[r2SCAN] CsNa2H2F in Immm, neutral H vacancy, 30-atom cell, from the pure elements: formation enthalpy = 1.2 eV